DFT results

Q: What does GGA-PBE give for GdMgAu2 (Fm-3m) (remark: metallic, and in good metals electrons carry most of the heat)?
A: The average sound velocity vm is 1.10 km s⁻¹, the maximum sound velocity over all directions is 3.07 km s⁻¹, the speed of the slowest acoustic mode in its slowest direction is 0.80 km s⁻¹, the characteristic acoustic impedance of the polycrystalline material is 32.2 MRayl and the minimum lattice thermal conductivity at room temperature (Cahill model) is 0.34 W/(m·K).

Task: estimate the r²SCAN result for NaCuFe2S4 (Cm).
Answer: net magnetic moment μ 0.00 Bohr magnetons per atom

Task: estimate the r²SCAN result for Lu2Pd2Sn (P4/mbm).
Answer: shear modulus μ 31 GPa and modulus of elasticity in tension 84 GPa

Q: What does r²SCAN give for Mo3HSI3 (C2/m)?
A: The net magnetic moment μ is 0.00 Bohr magnetons per atom.

Q: What does HSE give for NaSrCu2F7 (C2/c)?
A: The calculated minimum direct band gap is 4.23 eV.

Q: What does r²SCAN give for NaCuFe2O4 (C2)?
A: The formation enthalpy is -1.46 eV/atom.

Task: estimate the HSE result for VReCl6 (P-31m).
Answer: formation enthalpy -1.24 eV/atom

Q: What does GGA-PBE give for LuNi5 (P6/mmm)?
A: The mass density is 9.70 g/cm3, the decomposition energy (negative if stable) is -14 meV/atom, the cohesive energy (E_coh) is 4.98 eV/atom and the DOS(EF) is 0.87 per eV per atom.

Task: estimate the GGA-PBE result for Li2MnSnS4 (Pc).
Answer: highest magnetic moment on any atom 4.01 μB, magnetization 0.00 T and energy change from FM to the most stable non-FM ordering -15 meV per magnetic atom

Q: What does r2SCAN+U give for LaAc3Fe4O12 (Im-3m)?
A: The volume per atom is 12.5 Å³ per atom.

Q: What does r2SCAN+rVV10 give for ScZr2Br2Cl5 (C2)?
A: The formation enthalpy is -2.04 eV/atom.

Task: estimate the r²SCAN result for BaBeSn2S6 (P1).
Answer: mass density 3.87 g/cm3, decomposition energy (negative if stable) 44 meV/atom and cohesive energy (E_coh) 4.02 eV/atom

Task: estimate the r2SCAN+U result for MnFeSiO4 (Imma).
Answer: formation enthalpy -2.33 eV/atom

Task: estimate the GGA-PBE result for BaN2 (Pa-3).
Answer: highest magnetic moment on any atom 0.27 μB, magnetization 0.00 T and energy change from FM to the most stable non-FM ordering -48 meV per magnetic atom

Task: estimate the r²SCAN result for Sr2Pt2Hg (Immm).
Answer: formation enthalpy -0.82 eV/atom

Task: estimate the vdW-DF-cx result for PbSn2Br2F4 (C2/m).
Answer: volume per atom 21.0 Å³ per atom

Task: estimate the the RPA on the volume (on PBEsol's orbitals) result for Mg3PoSe2 (Cmc2_1).
Answer: equilibrium volume V0 within the random phase approximation (RPA) 28.95 Å³ per atom

Task: estimate the Boltzmann equation in PET-MAD (on a structure that the potential relaxed and DFT didn't) result for AcBr3 (P63/m) (temperature: 300).
Answer: phonon mean free path at 50% cumulative lattice thermal conductivity at room temperature (BTE, machine-learning potential) 15.4 nm

Q: What does r2SCAN+rVV10 give for CsBr3 (Pnma)?
A: The mass density is 4.08 g/cm3, the decomposition energy (negative if stable) is -14 meV/atom and the cohesive energy (E_coh) is 2.41 eV/atom.

Q: What does r²SCAN give for V3Rh (Pm-3n)?
A: The net magnetic moment μ is 0.00 Bohr magnetons per atom.

Q: What does r2SCAN+rVV10 give for Zn2In2S5 (P63mc)?
A: The mass fraction released as S in the first step is 6.2 %.

Q: What does r²SCAN give for BaMn3CuAs3 (Cmmm)?
A: The net magnetic moment μ is 0.00 Bohr magnetons per atom.

Task: estimate the r²SCAN result for VMo2Si6 (Fmmm) (nonmagnetic calculation).
Answer: volume per atom 13.1 Å³ per atom

Q: What does GGA-PBE give for TaWB (Cmcm)?
A: The formation enthalpy is -0.55 eV/atom.

Q: What does a test of r2SCAN's magnetic order (no splitting calculated) give for Cu2(PO4)(OH) (Pnnm)?
A: The HSE06 mean altermagnetic band splitting is 0.000 eV.

Q: What does r²SCAN give for the (211) surface of YNi (Pm-3m) (no spin)?
A: The E_vac − EF is 3.04 eV.

Task: estimate the the RPA on the volume (on PBEsol's orbitals) result for K2MgF4 (I4/mmm).
Answer: equilibrium volume V0 within the random phase approximation (RPA) 14.77 Å³ per atom

Q: What does r2SCAN+rVV10 give for BaPb5 (P6/mmm)?
A: The mass density is 10.00 g/cm3, the decomposition energy (negative if stable) is 7 meV/atom, the cohesive energy (E_coh) is 3.28 eV/atom and the DOS(EF) is 0.43 per eV per atom.

Task: estimate the r²SCAN result for LuTa2VB8 (P6/mmm).
Answer: formation enthalpy -0.79 eV/atom

Q: What does r²SCAN give for FeGa3O6 (Cm)?
A: The mass density is 5.61 g/cm3 and the cohesive energy (E_coh) is 4.92 eV/atom.

Q: What does r²SCAN give for NaCuHfS3 (Cmcm)?
A: The volume per atom is 19.2 Å³ per atom.

Task: estimate the r²SCAN result for Rb2KTaSe4 (Cmc2_1).
Answer: formation enthalpy -1.34 eV/atom